Computed values

alpha-INZr by DFT-HSE06 → theoretical bandgap energy 2.19 eV